Calculated properties

Task: estimate the HSE06 result for a vacancy of O next to a vacancy of O in HfZrO4 (Pc) (an ordered alloy).
Answer: (4+/2+) level relative to the valence band maximum 3.67 eV, (4+/2+) level's depth below the conduction band minimum 1.91 eV, (2+/+) level relative to the valence band maximum 3.82 eV, (2+/+) level's depth below the conduction band minimum 1.76 eV, (+/0) level relative to the valence band maximum 3.90 eV and (+/0) level's depth below the conduction band minimum 1.68 eV

Task: estimate the DD-RSH-CAM result for Mo on Sc's site in Sc6MoO12 (R-3) (remark: further charges may be stable).
Answer: (3+/2+) level relative to the valence band maximum 3.16 eV, (3+/2+) level's depth below the conduction band minimum 1.49 eV, (2+/+) level relative to the valence band maximum 3.47 eV and (2+/+) level's depth below the conduction band minimum 1.18 eV

Task: estimate the HSE06 result for the As vacancy (V(As)) in wurtzite GaAs (P63mc, no. 186) (remark: further charges may be stable).
Answer: (+/−) level relative to the valence band maximum 0.72 eV, (+/−) level's depth below the conduction band minimum 0.63 eV, (−/3−) level relative to the valence band maximum 0.98 eV and (−/3−) level's depth below the conduction band minimum 0.36 eV

Task: estimate the DD-RSH-CAM result for C on Si's site in β-Si3N4 (P63/m).
Answer: (2+/+) level relative to the valence band maximum 0.09 eV, (2+/+) level's depth below the conduction band minimum 6.82 eV, (+/0) level relative to the valence band maximum 0.84 eV, (+/0) level's depth below the conduction band minimum 6.08 eV, (0/−) level relative to the valence band maximum 4.91 eV and (0/−) level's depth below the conduction band minimum 2.00 eV

Task: estimate the HSE06 result for a Cd antisite on the Se site (Cd(Se)) in Mg2CdSe3 (Cc, no. 9) (on the 4a site, fractional coordinates 0.37, 0.09, 0.12).
Answer: (4+/3+) level relative to the valence band maximum 0.02 eV, (4+/3+) level's depth below the conduction band minimum 2.87 eV, (3+/2+) level relative to the valence band maximum 0.12 eV, (3+/2+) level's depth below the conduction band minimum 2.77 eV, (2+/+) level relative to the valence band maximum 1.90 eV and (2+/+) level's depth below the conduction band minimum 0.99 eV

Task: estimate the HSE06 result for a Fe-on-Ge substitution (Fe(Ge)) in ordered GeSe0.25S0.75 (P-1, no. 2) (Wyckoff site 2i, x = 0.38, y = 0.25, z = 0.88) (remark: further charges may be stable).
Answer: (0/2−) level relative to the valence band maximum 1.40 eV and (0/2−) level's depth below the conduction band minimum 0.24 eV

Q: What does HSE06 give for a Mg antisite on the Cu site (Mg(Cu)) in CuMgInTe3 (Cm, no. 8)?
A: The (+/0) level relative to the valence band maximum is 1.40 eV and the (+/0) level's depth below the conduction band minimum is 0.02 eV.

Q: What does PBE0 give for Mg on Al's site next to a vacancy of O in theta-Al2O3 (C2/m)?
A: The (+/−) level relative to the valence band maximum is 4.15 eV.

Q: What does r2SCAN+rVV10 with HSE06 band edges give for a F self-interstitial (F(i)) in Sc2CF2 (P-3m1, no. 164) (remark: further charges may be stable)?
A: The (3+/−) level relative to the valence band maximum is 0.53 eV and the (3+/−) level's depth below the conduction band minimum is 1.32 eV.

Q: What does HSE06 give for a Ti antisite on the Mg site (Ti(Mg)) in karrooite (MgTi2O5) (remark: further charges may be stable)?
A: The (2+/+) level relative to the valence band maximum is 3.69 eV and the (2+/+) level's depth below the conduction band minimum is 0.79 eV.

Task: estimate the HSE06 result for the O vacancy (V(O)) in CaAlTaO5 (C2/c, no. 15) (8f lattice site located at 0.19, 0.44, 0.91).
Answer: (2+/0) level relative to the valence band maximum 4.17 eV, (2+/0) level's depth below the conduction band minimum 1.37 eV, (0/−) level relative to the valence band maximum 5.14 eV and (0/−) level's depth below the conduction band minimum 0.41 eV

Task: estimate the r2SCAN with HSE06 band edges result for a B-on-Si substitution (B(Si)) in titanite-type CaAlSiO4F (remark: further charges may be stable).
Answer: (0/−) level relative to the valence band maximum 1.72 eV and (0/−) level's depth below the conduction band minimum 5.55 eV

Task: estimate the DD-RSH-CAM result for the O vacancy (V(O)) in O-form P2O5 (16b (0.08, 0.31, 0.02)) (remark: further charges may be stable).
Answer: (2+/0) level relative to the valence band maximum 4.29 eV and (2+/0) level's depth below the conduction band minimum 6.47 eV

Q: What does HSE06 give for a Ce-on-Sr substitution (Ce(Sr)) in Sr2CuO2Br (R-3m, no. 166)?
A: The (2+/+) level relative to the valence band maximum is 0.40 eV, the (2+/+) level's depth below the conduction band minimum is 3.78 eV, the (+/0) level relative to the valence band maximum is 3.42 eV and the (+/0) level's depth below the conduction band minimum is 0.76 eV.

Task: estimate the HSE06 result for a C-on-P substitution (C(P)) in RbNaZn2P2 (P-3m1, no. 164).
Answer: (0/−) level relative to the valence band maximum 0.40 eV and (0/−) level's depth below the conduction band minimum 1.21 eV

Q: What does HSE06 give for a vanadium-on-As substitution in monoclinic As2Se3 (4e Wyckoff site, (x, y, z) = (0.11, 0.18, 0.49))?
A: The (+/0) level relative to the valence band maximum is 0.21 eV, the (+/0) level's depth below the conduction band minimum is 1.79 eV, the (0/−) level relative to the valence band maximum is 1.26 eV and the (0/−) level's depth below the conduction band minimum is 0.74 eV.

Q: What does HSE06 give for S vacancy in HgZnS2 (Pmn21) (site 2a at 0 0.11 0.61)?
A: The (2+/0) level relative to the valence band maximum is 0.63 eV and the (2+/0) level's depth below the conduction band minimum is 0.86 eV.

Q: What does r2SCAN with HSE06 band edges give for a Cl-on-O substitution (Cl(O)) in zircon (ZrSiO4)?
A: The (+/−) level relative to the valence band maximum is 5.00 eV and the (+/−) level's depth below the conduction band minimum is 1.45 eV.

Q: What does r2SCAN with HSE06 band edges give for S on F's site in Ba2Ti4O9F2 (C2/m) (remark: further charges may be stable)?
A: The (3+/+) level relative to the valence band maximum is 2.40 eV, the (3+/+) level's depth below the conduction band minimum is 1.71 eV, the (+/−) level relative to the valence band maximum is 2.63 eV and the (+/−) level's depth below the conduction band minimum is 1.48 eV.

Q: What does HSE06 give for a N-on-O substitution (N(O)) in langasite-type Ca3Al3NbSi2O14 (on the 6g position, fractional coordinates 0.09, 0.23, 0.76)?
A: The (3+/2+) level relative to the valence band maximum is 1.06 eV, the (3+/2+) level's depth below the conduction band minimum is 4.53 eV, the (0/−) level relative to the valence band maximum is 2.16 eV and the (0/−) level's depth below the conduction band minimum is 3.43 eV.

Q: What does r2SCAN with HSE06 band edges give for a C-on-P substitution (C(P)) in Be2Si2AsP3 (C2, no. 5) (2b (0, 0.23, 0.5))?
A: The (0/−) level relative to the valence band maximum is 0.06 eV and the (0/−) level's depth below the conduction band minimum is 1.62 eV.

Task: estimate the r2SCAN with HSE06 band edges result for a Si-on-B substitution (Si(B)) in YMoB4 (Pbam, no. 55) (4h site at (0.21, 0.81, 0.5)).
Answer: (+/0) level relative to the valence band maximum 0.52 eV and (+/0) level's depth below the conduction band minimum 0.01 eV

Task: estimate the HSE06 result for a Nd-on-Zn substitution (Nd(Zn)) in ordered Mg0.125Zn0.875O (Cm, no. 8) (on the 2a site, fractional coordinates 0.09, 0, 0.67) (remark: 4f levels left out).
Answer: (+/0) level relative to the valence band maximum 2.77 eV and (+/0) level's depth below the conduction band minimum 0.04 eV

Q: What does HSE06 give for a C-on-B substitution neighboring an O-on-N substitution (C(B)–O(N)) in zincblende BN (remark: C_B–O_N(-3) has rearranged away from the named sites; some electrons of C_B–O_N(-3) may be the host's own)?
A: The (−/3−) level relative to the valence band maximum is 5.76 eV and the (−/3−) level's depth below the conduction band minimum is 0.03 eV.

Q: What does r2SCAN+rVV10 with HSE06 band edges give for a P-on-S substitution (P(S)) in Rb2Pt3S4 (Fmmm, no. 69)?
A: The (+/0) level relative to the valence band maximum is 0.41 eV, the (+/0) level's depth below the conduction band minimum is 1.96 eV, the (0/−) level relative to the valence band maximum is 0.91 eV and the (0/−) level's depth below the conduction band minimum is 1.45 eV.

Q: What does HSE06 give for the Ba vacancy (V(Ba)) in BaAgScSe3 (P21/m, no. 11)?
A: The (0/−) level relative to the valence band maximum is 0.03 eV, the (0/−) level's depth below the conduction band minimum is 1.39 eV, the (−/2−) level relative to the valence band maximum is 0.11 eV and the (−/2−) level's depth below the conduction band minimum is 1.30 eV.

Q: What does r2SCAN+rVV10 with HSE06 band edges give for Te vacancy in hexagonal Ge2Sb2Te5 (P-3m1) (site 2d at 1/3 2/3 0.41) (remark: further charges may be stable)?
A: The (2+/0) level relative to the valence band maximum is 0.10 eV and the (2+/0) level's depth below the conduction band minimum is 0.43 eV.

Task: estimate the HSE06 result for the O vacancy (V(O)) in ekanite (Ca2ThSi8O20) (Wyckoff site 16k, x = 0.05, y = 0.25, z = 0.37) (remark: further charges may be stable).
Answer: (2+/0) level relative to the valence band maximum 2.78 eV and (2+/0) level's depth below the conduction band minimum 4.01 eV

Q: What does HSE06 give for a S self-interstitial (S(i)) in BaAl4S7 (Pmn21, no. 31) (remark: further charges may be stable)?
A: The (2+/0) level relative to the valence band maximum is 0.78 eV, the (2+/0) level's depth below the conduction band minimum is 3.37 eV, the (0/2−) level relative to the valence band maximum is 2.69 eV and the (0/2−) level's depth below the conduction band minimum is 1.46 eV.

Task: estimate the r2SCAN+rVV10 with HSE06 band edges result for a Te antisite on the Cd site (Te(Cd)) in ordered Hg0.125Cd0.875Te (F-43m, no. 216) (on the 24g position, fractional coordinates 0.0, 0.25, 0.25) (remark: further charges may be stable).
Answer: (2+/+) level relative to the valence band maximum 0.19 eV, (2+/+) level's depth below the conduction band minimum 1.09 eV, (+/0) level relative to the valence band maximum 0.43 eV and (+/0) level's depth below the conduction band minimum 0.85 eV

Task: estimate the r2SCAN with HSE06 band edges result for an As self-interstitial (As(i)) in SbO(AsO4) (P212121, no. 19) (remark: further charges may be stable).
Answer: (3+/+) level relative to the valence band maximum 2.03 eV and (3+/+) level's depth below the conduction band minimum 1.94 eV

Task: estimate the HSE06 result for a Zn-on-Ga substitution (Zn(Ga)) in Ba2MgGa2P4 (C2/m, no. 12).
Answer: (+/−) level relative to the valence band maximum 0.56 eV and (+/−) level's depth below the conduction band minimum 0.36 eV